Simulation summary

Q: What does RPBE give for Nb located at the Σ7 (321)[-111] symmetrical tilt grain boundary in body-centred cubic Mo (area per solute atom of 0.93 nm²) (remark: the same calculation in r2SCAN missed its lab check)?
A: The segregation energy at the most stable site, relative to a substitutional site in bulk Mo (negative = favorable segregation) is -0.24 eV.